argutite (GeO2), neutral F_i center, 24-atom simulation cell | HSE06@PBE | calculated widest gap in the density of states around EF: 3.074 eV | calculated energy separation between the highest filled and lowest empty states: 3.074 eV | total magnetic moment per cell: 1 Bohr magnetons | maximum site-projected spin moment: 0.399 Bohr magnetons; vs experiment: undoped GeO2 (rutile, P42/mnm): band gap = 4.68 eV